{"compound": "FeCo2B", "space_group": "Pnma", "method": "DFT (r2SCAN)", "V_zz at the Fe nucleus [×10²¹ V/m²]": 1.57, "asymmetry parameter of the electric field gradient at Fe": 0.52, "V_zz at the Co nucleus [×10²¹ V/m²]": 3.06, "asymmetry parameter of the electric field gradient at Co": 0.56, "magnitude of C_Q(Co) [MHz]": 31.1, "highest nuclear quadrupole resonance frequency of cobalt [MHz]": 6.44}
{"compound": "KSn2VBr8", "space_group": "P-1", "method": "r²SCAN+U+rVV10", "average Bader charge of K [e]": 0.87, "average Bader charge of Sn [e]": 1.20, "average Bader charge of V [e]": 1.62, "average Bader charge of Br [e]": -0.61}
{"compound": "CaNiSi4O10", "space_group": "P2", "method": "r²SCAN+U shifted to the HSE06 gap", "refractive index n (λ → ∞)": 1.62, "high-frequency relative permittivity": 2.64, "index of refraction n for 589 nm light": 1.64, "long-wavelength refractive-index anisotropy": 0.019, "Δn at 589 nm": 0.023, "V-number": 55}
{"compound": "AgMoO3F", "space_group": "P21/m", "method": "r²SCAN + spin-orbit coupling", "magnitude of the valence-band spin splitting [meV]": 0.00, "valence-band spin-splitting coefficient α [eV Å]": 0.00, "SOC-induced conduction-band spin splitting [meV]": 0.00, "spin-splitting strength α in the conduction band [eV Å]": 0.00}
{"compound": "La2Pt4GaSn3", "space_group": "P-4m2", "method": "DFT (r2SCAN)", "V/N [Å³ per atom]": 22.0}
{"compound": "YMg15", "space_group": "P-6m2", "method": "DFT (r2SCAN)", "interband contribution to ε_2 at 0.5 eV": 190, "interband contribution to ε_2 at 0.75 eV": 125, "interband contribution to ε_2 at 1 eV": 68, "interband contribution to ε_2 at 1.25 eV": 41, "interband contribution to ε_2 at 1.5 eV": 24, "interband contribution to ε_2 at 2 eV": 12}
{"compound": "Ni4PtCu4", "space_group": "I4/mmm", "method": "DFT (r2SCAN)", "largest spin magnetic moment in an atom-centered sphere [μ_B]": 0.53}
{"compound": "Y6Bi5Te", "space_group": "C2/m", "method": "r²SCAN+rVV10", "46 component of the elastic stiffness tensor in Voigt notation [GPa]": 19.0}
{"compound": "TiMo5", "space_group": "C2/m", "method": "DFT (r2SCAN)", "interband contribution to ε_2 at 0.5 eV": 93, "interband contribution to ε_2 at 0.75 eV": 64, "interband contribution to ε_2 at 1 eV": 52, "interband contribution to ε_2 at 1.25 eV": 43, "interband contribution to ε_2 at 1.5 eV": 35, "interband contribution to ε_2 at 2 eV": 27}
{"compound": "LaMnAl4", "space_group": "Pmma", "method": "DFT (r2SCAN)", "ρ × λ (worst axis) [×10⁻¹⁶ Ω m²]": 59.8}
{"compound": "BaSrPd2In4", "space_group": "Amm2", "method": "DFT (r2SCAN)", "reflectivity (450 nm) [%]": 53, "reflectivity (550 nm) [%]": 53, "reflectivity (633 nm) [%]": 51, "reflectivity (650 nm) [%]": 51}
{"compound": "Pd7SbAs2", "space_group": "I4/mmm", "method": "DFT (r2SCAN)", "interband contribution to ε_2 at 3 eV": 9.4, "interband contribution to ε_2 at 5 eV": 6.5}
{"compound": "P4O7S", "space_group": "P-1", "method": "r²SCAN+rVV10 shifted to the HSE06 gap", "refractive index n (λ → ∞)": 1.77, "high-frequency relative permittivity": 3.14, "index of refraction n for 589 nm light": 1.80, "long-wavelength refractive-index anisotropy": 0.184, "Δn at 589 nm": 0.205, "V-number": 35}
{"compound": "C12H14CoN4O6S2", "space_group": "P2_1/c", "method": "r²SCAN+rVV10", "average QTAIM atomic volume of Co [Å^3]": 8.9, "average QTAIM atomic volume of C [Å^3]": 10.8, "average QTAIM atomic volume of O [Å^3]": 15.8, "average QTAIM atomic volume of N [Å^3]": 14.3, "average QTAIM atomic volume of H [Å^3]": 4.4, "average QTAIM atomic volume of S [Å^3]": 33.1}
{"compound": "Sr2GaSi3", "space_group": "Fmmm", "method": "DFT (r2SCAN)", "average QTAIM atomic volume of Sr [Å^3]": 19.7, "average QTAIM atomic volume of Ga [Å^3]": 23.5, "average QTAIM atomic volume of Si [Å^3]": 25.3}
{"compound": "CsTl2Sn2Cl7", "space_group": "Imm2", "method": "r²SCAN+rVV10", "average QTAIM atomic volume of Cs [Å^3]": 40.6, "average QTAIM atomic volume of Tl [Å^3]": 32.1, "average QTAIM atomic volume of Sn [Å^3]": 23.0, "average QTAIM atomic volume of Cl [Å^3]": 33.9}